Computed values

hexagonal TaCrPt6 in P-6m2 by DFT-LDA => magnetic moment 0.37 μ_B/atom
C4H12Br4CuN2 in C2/c, at 6 GPa by PBEsol+D3(BJ) => magnetic moment 0.04 μ_B/atom